Computed values

the gas-phase ligand exchange Ru(Me-amd)2(CO)2 + SiH(CH3)3 → RuH(Me-amd)(CO)2 + Si(CH3)3(N(C(CH3)(NCH3))(CH3)) (Me-amd: N,N'-dimethylacetamidinate) was studied in ωB97X-D3(BJ), where its Ru-N distance (reacting bond in the first reactant) equals 2.09 Å, its Ru-N Mayer bond order (reacting bond in the first reactant) equals 1.02, its Hirshfeld charge on the Ru in the first reactant equals 0.42 e, its Si-H distance (reacting bond in the second reactant) equals 1.49 Å, its Si-H Mayer bond order (reacting bond in the second reactant) equals 0.94 and its Hirshfeld charge on the Si in the second reactant equals 0.36 e.